We ran r2SCAN+rVV10 on Mo2PN4 (#227) and found that its ΔHf is -0.60 eV/atom.
We ran r²SCAN on Fe2CoIr3 (Cmmm) and found that its density ρ is 15.71 g cm⁻³, its formation energy with respect to competing phases is 45 meV per atom, its cohesive energy of the solid is 6.01 eV/atom and its DOS at EF is 0.51 per eV per atom.
When MnIr2 intermetallic (#164) is calculated with r²SCAN, the elastic shear modulus is 163 GPa and the tensile modulus is 407 GPa.
We ran r2SCAN+rVV10 on the copper aluminum tin fluoride CuAlSnF7 (#1) and found that its net magnetic moment μ is 0.00 μB per atom.
When LiV7As8 (C2/m) is calculated with r²SCAN, the bulk modulus B0 is 99 GPa.
We ran r2SCAN+rVV10 on Ta2NO7 (#6) and found that its average volume per atom is 14.7 Å3/atom.
When the ruthenium iridium tantalum selenide RuIrTaSe6 (#31) is calculated with r2SCAN+rVV10, the density ρ is 8.17 g cm⁻³, the formation energy with respect to competing phases is 47 meV per atom and the cohesive energy of the solid is 4.95 eV/atom.
When the bismuth scandium molybdenum oxide Bi3ScMo2O12 (#15) is calculated with HSE06, the HSE06 Young's modulus is 87 GPa, the G_HSE06 is 35 GPa, the bulk modulus calculated with the HSE06 hybrid functional is 58 GPa and the longitudinal acoustic impedance ρv_L is 26.6 MRayl.
When BaWC2 (P1) is calculated with r2SCAN+rVV10, the average volume per atom is 19.1 Å3/atom.
We ran r²SCAN on U2Co2Al (P4/mbm) and found that its elastic shear modulus is 33 GPa and its tensile modulus is 91 GPa.
When Sr12Co5MnGa6As6O18 (#21) is calculated with r²SCAN, the ΔHf is -2.06 eV/atom.
We ran r²SCAN on the titanium iron cobalt silicide Ti2FeCoSi (#12) (remark: the magnetic order is undecided) and found that its largest local moment is 2.21 μB, its saturation magnetization is 0.21 T and its magnitude of the spin polarisation P at the Fermi energy is 2 %.
We ran r2SCAN+U on the neodymium copper oxide Nd4Cu5O11 (#12) and found that its bulk modulus B0 is 132 GPa.
When GeSi2Te5 (#164) is calculated with r2SCAN+rVV10, the calculated bandgap is 0.00 eV.
We ran r²SCAN on ZrIrSb (F-43m) and found that its average volume per atom is 21.1 Å3/atom.
When the molybdenum manganese carbide MoMnC (#31) is calculated with r²SCAN, the bulk modulus B0 is 199 GPa.
We ran G0W0@r2SCAN on the cesium lithium titanium fluoride CsLi3Ti2F12 (#149) (start: r²SCAN) and found that its lowest direct QP gap from one-shot GW starting from r2SCAN is 10.16 eV and its direct QP gap minus fundamental QP gap (G_0W_0 from r2SCAN) is 0.00 eV.
We ran r2SCAN+rVV10 on MgSb2Te4 (#164) and found that its density ρ is 5.37 g cm⁻³, its formation energy with respect to competing phases is 117 meV per atom and its cohesive energy of the solid is 2.76 eV/atom.
When the (100) YMnSiO5 surface (#15) is calculated with r²SCAN, the IP is 5.75 eV.
We ran r²SCAN on the gold aluminum oxide Au3AlO4 (#66) and found that its bulk modulus B0 is 95 GPa.
When CoGa3O6 (P-6m2) is calculated with r2SCAN+rVV10, the average volume per atom is 10.1 Å3/atom.
We ran r²SCAN on CaRuInGe2 (C2/m) and found that its ΔHf is -0.42 eV/atom.
When Na2B6Se3 (#167) is calculated with r²SCAN, the bulk modulus B0 is 46 GPa.
When B2CO (#115) is calculated with HSE06, the calculated direct gap Eg^dir is 3.77 eV.
We ran the RPA on formation and cohesion (on r2SCAN's orbitals) on TaRhCu intermetallic (#62) and found that its formation energy in the random phase approximation is -0.31 eV/atom and its cohesive energy E_coh from ACFDT-RPA is 5.97 eV/atom.
We ran r²SCAN on BaIr5B3 (P1) and found that its average volume per atom is 15.6 Å3/atom.
When the gallium silicide GaSi2 (#166) is calculated with r²SCAN, the density ρ is 3.47 g cm⁻³, the formation energy with respect to competing phases is 41 meV per atom, the cohesive energy of the solid is 4.02 eV/atom and the DOS at EF is 0.07 per eV per atom.
When NiSbP (#9) is calculated with HSE06, the calculated bandgap is 1.03 eV.
We ran r²SCAN on La3Si3Sb (#123) and found that its average volume per atom is 29.7 Å3/atom.
When WSb2Se5 (#1) is calculated with r2SCAN+rVV10, the density ρ is 6.26 g cm⁻³, the formation energy with respect to competing phases is 44 meV per atom and the cohesive energy of the solid is 3.80 eV/atom.
When MnAu2Sn3 (R-3c) is calculated with r²SCAN, the largest local moment is 3.80 μB, the saturation magnetization is 0.00 T, the magnitude of the spin polarisation P at the Fermi energy is 0.00 % and the ferromagnetic stabilization energy relative to the lowest competing magnetic order is -35 meV per magnetic atom.
When Ti5W3In2 intermetallic (#47) is calculated with r²SCAN, the largest local moment is 1.12 μB, the saturation magnetization is 0.00 T, the magnitude of the spin polarisation P at the Fermi energy is 0.00 % and the ferromagnetic stabilization energy relative to the lowest competing magnetic order is -91 meV per magnetic atom.